Relaxed structures from a DFT study of Al on In's site at the P core of the 90° Shockley partial in InP (F-43m)

They can include metastable forms and reference structures, such as a clean host or a free molecule. Learned potentials proposed many of the starting structures, and made any amorphous part.

The defect in the dipole's cell (AlIn287P288, charge -1, net moment 1 μB), relaxed in r2SCAN:
576
Lattice="20.4103 -20.5032 0.021 22.9027 20.5032 -0.0398 0 0 16.707" pbc="T T T"
P 21.217 -17.525 0.018
In 23.613 -16.664 0.017
P 16.28 -14.098 0.02
In 18.699 -13.243 0.016
P 11.42 -10.678 0.03
P 18.678 -10.679 0.009
In 8.953 -6.372 0.022
P 37.664 -3.9 0.018
P 8.854 -3.816 0.021
In 3.962 -2.984 0.015
In 1.113 0.422 0.015
In 8.188 0.401 0.039
P 36.875 2.927 0.007
In 39.282 3.84 -0.009
In 17.379 3.902 -0.009
P 31.887 6.347 0.038
P 17.442 6.445 -0.001
P 24.602 6.417 -0.01
In 34.313 7.237 0.007
In 19.833 7.287 -0.009
In 27.026 7.255 -0.003
P 19.839 9.837 0
P 27.056 9.818 -0.005
In 15.041 10.633 0.025
In 22.236 10.694 -0.01
In 29.476 10.677 0.011
P 22.181 13.25 -0.012
P 29.442 13.241 -0.009
In 17.374 14.058 0.002
In 24.586 14.101 -0.016
P 24.453 16.657 -0.029
In 19.616 17.503 -0.017
P 3.538 -0.445 0.075
In 31.879 3.762 0.099
P 14.998 13.177 0.079
In 33.068 -3.063 0.2
In 14.545 0.594 0.194
P 33.807 -0.661 0.758
In 12.057 0.594 1.464
P 12.757 -3.722 1.931
P 35.963 -0.531 1.9
In 12.675 -6.301 2.034
In 29.611 -3.045 2.029
P 30.001 -0.505 1.994
P 22.948 -0.429 2.049
In 25.391 0.439 1.979
P 11.427 3.037 2.014
In 6.756 3.894 2.035
In 13.788 3.943 2.045
In 9.068 7.282 2.026
P 17.621 -17.515 2.109
In 20.028 -16.657 2.108
P 19.913 -14.1 2.101
P 27.085 -14.062 2.066
In 15.029 -13.275 2.111
In 22.318 -13.247 2.096
P 15.039 -10.692 2.1
P 22.285 -10.689 2.089
P 29.45 -10.68 2.069
In 31.855 -9.877 2.071
In 10.218 -9.77 2.122
In 17.466 -9.827 2.099
In 24.684 -9.827 2.087
P 17.523 -7.259 2.1
P 24.717 -7.272 2.081
P 31.835 -7.337 2.059
P 10.234 -7.182 2.108
In 19.95 -6.406 2.088
In 27.117 -6.43 2.076
P 27.217 -3.875 2.063
P 5.223 -3.821 2.115
P 20.117 -3.845 2.088
In 22.548 -2.972 2.06
In 36.481 -3.025 2.104
In 7.647 -2.919 2.148
In 15.284 -2.93 2.058
P 15.907 -0.442 2.115
In 4.787 0.427 2.14
In 18.279 0.425 2.102
In 40.853 0.435 2.063
P 4.394 2.973 2.079
P 18.509 2.982 2.078
P 25.714 2.986 2.053
In 35.562 3.69 2.106
In 28.178 3.798 2.054
In 20.901 3.855 2.078
P 35.511 6.301 2.083
P 21.006 6.413 2.081
P 28.25 6.373 2.075
P 13.842 6.477 2.077
In 30.684 7.226 2.131
In 16.246 7.267 2.088
In 23.407 7.279 2.08
P 16.244 9.811 2.108
P 23.437 9.838 2.081
P 30.709 9.811 2.098
In 18.632 10.673 2.089
In 25.849 10.693 2.082
P 18.578 13.223 2.09
P 25.812 13.254 2.077
In 20.965 14.089 2.078
In 28.228 14.122 2.082
P 20.831 16.641 2.065
In 23.218 17.507 2.059
P 22.853 20.054 2.057
In 34.216 -6.498 2.201
P 33.042 2.86 2.234
P 34.132 -3.967 2.321
P 7.242 -0.38 2.258
In 32.341 0.375 2.553
P 12.321 -0.421 3.855
In 28.819 0.418 4.034
In 37.209 0.412 4
P 30.637 -4.063 4.119
In 11.648 -2.887 4.091
P 26.433 -0.444 4.126
P 39.679 -0.439 4.14
P 14.925 2.974 4.118
P 7.877 3.103 4.145
In 10.268 3.938 4.112
In 24.511 3.853 4.145
P 10.259 6.481 4.117
P 21.228 -17.523 4.195
In 23.627 -16.666 4.192
P 16.285 -14.102 4.193
P 23.508 -14.111 4.184
In 25.903 -13.255 4.173
In 18.702 -13.247 4.188
P 11.423 -10.685 4.201
P 18.68 -10.686 4.182
P 25.855 -10.703 4.172
In 28.252 -9.874 4.163
In 13.836 -9.772 4.178
In 21.093 -9.833 4.178
P 21.141 -7.274 4.174
P 28.25 -7.334 4.165
P 13.864 -7.186 4.155
In 30.66 -6.583 4.164
In 16.315 -6.367 4.183
In 23.546 -6.406 4.167
In 9.032 -6.242 4.199
P 37.687 -3.882 4.183
P 16.44 -3.803 4.187
P 23.688 -3.85 4.16
P 9.069 -3.635 4.205
In 3.936 -2.995 4.194
In 18.91 -2.968 4.17
In 26.094 -2.991 4.151
P 3.545 -0.451 4.184
P 19.362 -0.435 4.229
In 1.138 0.427 4.167
In 14.717 0.4 4.192
In 21.791 0.434 4.166
P 29.362 2.936 4.175
P 22.091 2.986 4.158
P 36.871 2.965 4.184
In 17.313 3.832 4.158
In 39.291 3.839 4.155
P 31.885 6.334 4.24
P 17.409 6.391 4.175
P 24.619 6.416 4.159
In 34.315 7.227 4.17
In 12.653 7.3 4.161
In 19.803 7.254 4.168
In 27.042 7.269 4.159
P 12.637 9.84 4.159
P 19.825 9.81 4.173
P 27.083 9.841 4.164
In 15.045 10.632 4.198
In 22.221 10.678 4.17
In 29.506 10.725 4.177
P 15.017 13.171 4.241
P 22.171 13.234 4.167
P 29.511 13.308 4.164
In 17.385 14.071 4.18
In 24.574 14.089 4.163
P 24.435 16.644 4.153
In 19.638 17.524 4.151
In 31.866 3.746 4.316
In 32.933 -3.121 4.426
In 8.363 0.585 4.386
P 32.264 -0.632 5.072
In 10.848 0.587 5.654
P 30.192 -0.638 5.924
P 36.172 -0.483 6.147
P 27.2 -3.899 6.248
In 29.597 -3.129 6.213
In 40.886 0.436 6.209
In 25.347 0.458 6.236
P 11.434 3.037 6.176
P 18.487 2.976 6.25
P 25.692 3.001 6.246
In 20.893 3.84 6.242
In 28.136 3.849 6.235
In 13.822 3.864 6.219
P 13.833 6.422 6.232
In 9.068 7.276 6.218
In 23.406 7.265 6.247
P 25.803 13.235 6.249
In 28.217 14.1 6.246
P 20.833 16.645 6.244
In 23.223 17.515 6.245
P 22.903 20.068 6.237
P 17.612 -17.517 6.289
In 20.024 -16.661 6.285
P 19.908 -14.103 6.28
P 27.084 -14.069 6.275
In 22.315 -13.252 6.274
In 15.073 -13.226 6.278
P 15.054 -10.658 6.264
P 22.28 -10.693 6.269
P 29.452 -10.681 6.254
In 31.854 -9.868 6.278
In 10.22 -9.772 6.287
In 17.48 -9.817 6.269
In 24.679 -9.831 6.257
P 17.531 -7.257 6.259
P 24.71 -7.278 6.258
P 31.844 -7.328 6.28
P 10.234 -7.183 6.284
In 27.113 -6.451 6.255
In 34.236 -6.512 6.349
In 19.955 -6.407 6.26
In 12.675 -6.303 6.268
P 20.108 -3.851 6.252
P 5.202 -3.85 6.272
P 12.748 -3.718 6.272
In 22.53 -2.979 6.251
In 36.509 -3.03 6.269
In 7.614 -2.926 6.271
In 15.256 -2.915 6.3
P 6.996 -0.437 6.32
P 22.944 -0.44 6.256
In 4.626 0.419 6.308
In 18.121 0.43 6.303
P 4.383 2.978 6.267
In 35.653 3.842 6.288
In 6.757 3.883 6.262
P 21.001 6.401 6.253
P 28.237 6.409 6.259
P 35.558 6.405 6.267
In 16.228 7.253 6.262
In 30.672 7.254 6.302
P 16.236 9.802 6.284
P 23.434 9.825 6.254
P 30.705 9.831 6.272
In 18.629 10.659 6.26
In 25.848 10.674 6.253
P 18.584 13.21 6.259
In 20.968 14.091 6.256
P 34.185 -3.969 6.446
P 15.661 -0.377 6.415
P 33.231 2.93 6.42
In 33.871 0.446 6.772
P 10.577 -0.439 8.03
P 26.634 -0.435 8.243
In 29.125 0.425 8.158
In 37.362 0.394 8.202
In 25.897 -13.204 8.348
P 25.875 -10.655 8.347
In 28.279 -9.822 8.34
P 28.305 -7.269 8.344
P 13.897 -7.232 8.333
In 23.549 -6.401 8.347
P 16.492 -3.843 8.347
P 23.7 -3.84 8.341
In 26.108 -2.963 8.328
In 11.274 -2.907 8.263
P 19.361 -0.453 8.341
P 39.756 -0.453 8.313
In 21.762 0.441 8.324
P 7.935 2.979 8.327
P 22.074 2.989 8.337
P 29.396 2.966 8.3
P 15.003 3.108 8.33
In 39.295 3.848 8.344
In 10.295 3.892 8.276
In 17.379 3.902 8.342
In 24.492 3.863 8.332
P 10.256 6.44 8.299
P 17.442 6.446 8.348
P 24.601 6.418 8.344
In 12.655 7.257 8.322
In 19.833 7.287 8.342
P 12.643 9.8 8.334
In 22.237 10.691 8.344
P 22.182 13.247 8.345
P 29.442 13.242 8.344
In 17.387 14.036 8.348
In 24.588 14.098 8.34
P 24.457 16.654 8.332
In 19.629 17.493 8.337
P 21.225 -17.524 8.377
In 23.619 -16.661 8.373
P 16.281 -14.093 8.374
P 23.515 -14.1 8.363
In 18.701 -13.241 8.369
P 11.418 -10.67 8.384
P 18.676 -10.679 8.363
In 13.845 -9.803 8.359
In 21.091 -9.826 8.357
P 21.139 -7.265 8.354
In 8.953 -6.371 8.375
In 16.338 -6.397 8.353
In 30.704 -6.43 8.362
P 30.777 -3.866 8.359
P 37.677 -3.922 8.358
P 8.855 -3.815 8.374
In 3.966 -2.985 8.373
In 18.939 -2.989 8.352
P 3.557 -0.446 8.442
In 1.139 0.426 8.394
In 8.188 0.402 8.393
P 36.882 2.933 8.364
P 31.887 6.35 8.39
In 34.309 7.248 8.356
In 27.026 7.255 8.354
P 19.838 9.837 8.351
P 27.056 9.818 8.35
In 15.039 10.633 8.374
In 29.475 10.679 8.362
P 15 13.18 8.425
In 14.545 0.594 8.546
In 31.878 3.765 8.453
In 33.185 -3.084 8.61
P 33.93 -0.616 9.229
In 12.057 0.593 9.817
P 35.985 -0.624 10.122
P 12.757 -3.721 10.285
P 30.021 -0.51 10.329
In 25.383 0.443 10.328
P 27.085 -14.062 10.422
In 22.32 -13.245 10.449
P 22.287 -10.687 10.443
P 29.448 -10.681 10.426
In 31.854 -9.887 10.439
In 24.686 -9.824 10.439
P 24.72 -7.27 10.434
P 31.834 -7.347 10.445
In 19.95 -6.405 10.446
In 27.121 -6.427 10.427
In 12.675 -6.3 10.388
P 27.226 -3.871 10.416
In 22.545 -2.971 10.435
In 15.284 -2.929 10.412
P 22.944 -0.428 10.403
In 40.845 0.442 10.427
P 4.396 2.974 10.436
P 11.428 3.037 10.366
P 18.508 2.984 10.43
P 25.711 2.988 10.407
In 35.542 3.707 10.444
In 28.174 3.8 10.424
In 6.758 3.894 10.39
In 13.789 3.942 10.396
In 20.9 3.857 10.43
P 35.507 6.31 10.433
P 21.004 6.414 10.434
P 28.248 6.373 10.435
P 13.842 6.476 10.428
In 9.067 7.28 10.381
In 16.247 7.265 10.438
In 23.407 7.278 10.435
P 23.437 9.837 10.437
In 18.633 10.668 10.443
In 25.849 10.692 10.438
P 18.579 13.219 10.448
P 25.813 13.253 10.433
In 20.967 14.087 10.435
In 28.23 14.121 10.437
P 20.83 16.641 10.427
In 23.219 17.507 10.417
P 22.844 20.055 10.422
P 17.627 -17.51 10.464
In 20.036 -16.652 10.464
P 19.913 -14.097 10.455
In 15.029 -13.272 10.463
P 15.038 -10.69 10.454
In 10.217 -9.767 10.476
In 17.465 -9.827 10.453
P 17.522 -7.259 10.455
P 10.233 -7.18 10.462
P 5.226 -3.822 10.472
P 20.115 -3.845 10.451
In 29.623 -3.051 10.46
In 36.494 -3.136 10.466
In 7.649 -2.92 10.503
P 15.907 -0.441 10.468
In 4.797 0.428 10.505
In 18.278 0.426 10.457
In 30.679 7.232 10.481
P 16.244 9.809 10.457
P 30.707 9.815 10.45
In 34.222 -6.541 10.563
P 7.249 -0.38 10.615
P 33.029 2.866 10.594
P 34.14 -4.007 10.742
In 32.326 0.389 10.967
P 12.322 -0.421 12.208
In 11.648 -2.887 12.445
P 39.555 -0.439 12.44
In 28.821 0.388 12.387
In 37.066 0.414 12.4
In 23.629 -16.664 12.547
P 16.276 -14.109 12.545
P 23.507 -14.109 12.538
In 18.696 -13.251 12.542
In 25.901 -13.254 12.528
P 18.68 -10.689 12.536
P 25.853 -10.702 12.526
In 28.25 -9.876 12.519
In 13.835 -9.772 12.533
In 21.094 -9.833 12.532
P 21.148 -7.273 12.528
P 28.245 -7.336 12.517
P 13.864 -7.186 12.51
In 30.649 -6.575 12.541
In 16.314 -6.367 12.538
In 23.553 -6.402 12.523
P 16.437 -3.803 12.543
P 23.718 -3.847 12.523
In 3.937 -2.995 12.549
In 18.906 -2.967 12.528
In 26.133 -2.993 12.525
P 3.538 -0.451 12.541
P 26.427 -0.442 12.469
In 1.131 0.428 12.529
In 14.718 0.4 12.545
In 21.79 0.437 12.522
P 29.362 2.911 12.537
P 14.925 2.973 12.47
P 22.088 2.988 12.512
P 36.847 2.964 12.516
P 7.878 3.101 12.5
In 17.313 3.832 12.511
In 39.285 3.832 12.502
In 10.269 3.934 12.466
In 24.508 3.853 12.501
P 17.408 6.391 12.527
P 24.618 6.416 12.514
P 10.258 6.476 12.47
In 34.311 7.227 12.527
In 12.655 7.287 12.516
In 19.802 7.255 12.523
In 27.041 7.269 12.518
P 12.64 9.825 12.518
P 19.824 9.811 12.53
P 27.083 9.84 12.52
In 22.221 10.678 12.525
In 29.505 10.725 12.532
P 22.17 13.235 12.524
P 29.512 13.307 12.519
In 17.386 14.053 12.543
In 24.574 14.09 12.518
P 24.435 16.645 12.51
In 19.622 17.524 12.503
P 21.23 -17.522 12.551
P 11.422 -10.686 12.555
In 9.033 -6.242 12.555
P 30.569 -4.046 12.606
P 37.682 -3.896 12.57
P 9.07 -3.636 12.56
P 19.361 -0.434 12.583
P 31.878 6.346 12.591
In 15.05 10.612 12.555
P 15.023 13.148 12.603
In 8.367 0.584 12.743
In 31.852 3.765 12.674
In 32.9 -3.152 12.827
P 32.197 -0.677 13.421
In 10.851 0.586 14.01
P 30.12 -0.789 14.274
P 36.076 -0.485 14.538
In 40.798 0.428 14.539
P 11.436 3.035 14.531
P 17.6 -17.518 14.634
In 20.017 -16.664 14.635
P 19.905 -14.104 14.633
P 27.082 -14.072 14.629
In 15.069 -13.232 14.635
In 22.314 -13.248 14.627
P 15.054 -10.662 14.617
P 22.288 -10.686 14.622
P 29.448 -10.689 14.608
In 31.852 -9.883 14.633
In 10.22 -9.775 14.643
In 17.48 -9.818 14.623
In 24.688 -9.815 14.61
P 17.533 -7.258 14.612
P 24.734 -7.255 14.61
P 31.839 -7.349 14.638
P 10.234 -7.186 14.639
In 19.958 -6.406 14.613
In 27.139 -6.41 14.607
In 12.674 -6.303 14.622
P 5.203 -3.851 14.626
P 20.114 -3.85 14.605
P 27.35 -3.846 14.595
P 12.746 -3.719 14.626
Al 29.613 -3.151 14.551
In 22.539 -2.979 14.603
In 36.477 -3.025 14.643
In 7.614 -2.926 14.625
P 22.947 -0.439 14.608
In 25.352 0.456 14.591
P 4.384 2.977 14.621
P 18.485 2.978 14.604
P 25.692 3 14.6
In 20.891 3.841 14.597
In 28.138 3.837 14.593
In 35.633 3.825 14.647
In 6.757 3.882 14.615
In 13.825 3.859 14.574
P 13.836 6.416 14.588
P 21 6.402 14.607
P 28.238 6.4 14.613
P 35.556 6.392 14.617
In 16.231 7.248 14.618
In 9.067 7.27 14.571
In 23.406 7.264 14.601
P 16.24 9.796 14.644
P 23.434 9.824 14.609
P 30.704 9.832 14.627
In 18.629 10.661 14.619
In 25.847 10.675 14.607
P 18.581 13.212 14.627
P 25.803 13.236 14.603
In 20.963 14.098 14.609
In 28.218 14.099 14.6
P 20.823 16.655 14.595
In 23.212 17.521 14.594
P 22.839 20.07 14.568
In 34.231 -6.536 14.707
In 15.253 -2.913 14.654
P 6.995 -0.438 14.673
In 4.627 0.419 14.661
In 18.121 0.432 14.658
In 30.67 7.256 14.661
P 34.173 -4.005 14.814
P 15.66 -0.376 14.769
P 33.208 2.936 14.756
In 33.726 0.433 15.145
P 10.578 -0.44 16.385
In 29.135 0.386 16.497
P 30.668 -3.86 16.568
In 11.273 -2.908 16.617
P 26.634 -0.437 16.6
In 37.291 0.367 16.633
P 29.403 2.937 16.645
In 10.295 3.891 16.63
P 23.51 -14.104 16.715
In 25.892 -13.208 16.7
P 25.867 -10.66 16.7
In 13.844 -9.806 16.713
In 21.093 -9.825 16.71
In 28.27 -9.831 16.692
P 21.145 -7.263 16.706
P 28.286 -7.282 16.697
P 13.897 -7.234 16.686
In 16.338 -6.398 16.705
In 23.556 -6.399 16.698
In 30.672 -6.423 16.692
P 16.491 -3.844 16.699
P 23.729 -3.839 16.681
In 18.937 -2.988 16.7
In 26.147 -2.97 16.656
P 19.364 -0.453 16.694
P 39.715 -0.449 16.666
In 21.766 0.441 16.677
P 7.936 2.977 16.681
P 22.073 2.989 16.691
P 15.004 3.107 16.687
In 24.493 3.861 16.687
P 10.256 6.438 16.653
In 12.656 7.25 16.676
P 12.648 9.791 16.685
